DFT results

When orthorhombic Ag$_2$POF$_5$ [Imm2, orthorhombic] is calculated with DFT (PBEsol) (remark: doubtful), the hole effective mass (harmonic mean over directions) is 7.119 m_e.

When orthorhombic MgSb$_2$ [Pna2$_1$, orthorhombic] is calculated with DFT-LDA, the hole effective mass (harmonic mean over directions) is 0.590 m_e.